DFT results

SiBr4 on Ru(0001) with one hcp-hollow O per four surface Ru atoms in a (2×2) arrangement, molecular adsorbate, areal density 0.99 nm⁻² | rev-vdW-DF2 (remark: not checked against measurements; at best metastable, as a reacted form is lower in r2SCAN+rVV10) | adsorption energy (negative if bound) -1.57 eV
thiophene adsorbed on amorphous SiO2 with 4.1 OH per nm², coverage 0.69 per nm², intact | RPBE-D3//r2SCAN+rVV10 (remark: the same calculation in r2SCAN+rVV10 missed its lab check; one small patch, and a learned potential made the glass; the surface is metastable, as it has a lower form) | adsorption energy (negative if bound) -0.64 eV
benzene adsorbed on hydroxylated α-Al2O3(0001), with 15.3 bridging OH per nm², molecular adsorbate, areal density 0.73 nm⁻² | ωB97M-V//r2SCAN+rVV10 (remark: not checked against measurements) | adsorption energy (negative if bound) -0.53 eV
XeF2 on Si(100)-(2×1) with each dimer atom capped by a single H, molecular adsorbate, areal density 0.85 nm⁻² | HSE06-D3//r2SCAN+rVV10 (remark: not checked against measurements; at best metastable, as a reacted form is lower in r2SCAN+rVV10) | adsorption energy (negative if bound) -0.30 eV
C2H4/m-HfO2(-111) adsorption system, fluorinated surface with 18.3 fluorine atoms/nm², molecular adsorbate, areal density 0.76 nm⁻² | rev-vdW-DF2//r2SCAN+rVV10 (remark: not checked against measurements; the surface is metastable, as it has a lower form) | adsorption energy (negative if bound) -0.32 eV
adsorbed MoCl3 on Mo(110) | optB88-vdW//rev-vdW-DF2 (remark: the same calculation in rev-vdW-DF2 missed its lab check; some starts fell apart, so it may be short-lived) | adsorption energy E_ads (negative = bound) -4.83 eV | formation energy, ΔE_form, using solid Mo, HCl gas and H2 gas as references -4.04 eV